DFT results

When ordered W<sub>0.25</sub>Mo<sub>0.75</sub>Se<sub>2</sub> in P-6m2 is calculated with vdW-DF-cx, the computed minimum direct band gap is 1.371 eV.
We ran HSE06@PBE on Sn2Ge3SiN8 in Cm (+1% biaxial strain in the (001) plane) and found that its computed minimum direct band gap is 2.224 eV.